Computed values

Compound & System & Functional & Remark & Core-level Hf 4f binding-energy shift (relative to the mean line inside the monoclinic HfO2 without the defect) [eV] \\
\hline
monoclinic HfO$_{2}$(001)/amorphous SiO$_{2}$ stack & Hf atom (bonded to 5 O at 1.92 to 2.18 Å; 3.6 Å from the defect's centre; 1.2 Å into the monoclinic HfO2 from the interface) at an O vacancy (charge +2; 3.4 Å into the monoclinic HfO2 from the interface) in a stack & r2SCAN ΔSCF on HSE06 geometries & atoms' shifts narrowly missed their lab check; one small model of the interface; atoms move off their sites; the defect has rebonded away from its first site; the frozen core made Hf's shifts 21% too large in test molecules & 1.08 \\